Calculated properties

r2SCAN+rVV10 run on Tl2Pm2US6 (space group C2/m) finished: non-4f contribution to the total magnetic moment = 0.00 μB per formula unit
r2SCAN meta-GGA run on Nd3MnGaS7 (space group P6_3) finished: non-4f contribution to the total magnetic moment = 0.00 μB per formula unit
r2SCAN meta-GGA run on Na4Tb3PuS8 (space group R-3m) finished: non-4f contribution to the total magnetic moment = 0.00 μB per formula unit
r2SCAN+U run on BaEr2CoO5 (space group Pnma) finished: non-4f contribution to the total magnetic moment = 0.00 μB per formula unit
r2SCAN+U run on quadruple perovskite TmCu3Mn4O12 (space group Im-3) (remark: 4f levels left out) finished: non-4f contribution to the total magnetic moment = 10.00 μB per formula unit, μ₀M (excl. 4f moments) = 0.61 T, spin polarization P at EF (%, excl. 4f moments) = 100
r2SCAN meta-GGA run on LiPm2OsO6 (space group P2_1/c) finished: non-4f contribution to the total magnetic moment = 0.00 μB per formula unit
r2SCAN+U run on Dy2V2O7 (space group Fd-3m) finished: non-4f contribution to the total magnetic moment = 2 μB per formula unit, μ₀M (excl. 4f moments) = 0.19 T
r2SCAN+rVV10 run on Rb2Pm2PaSe6 (space group C2/m) finished: non-4f contribution to the total magnetic moment = 1 μB per formula unit, μ₀M (excl. 4f moments) = 0.031 T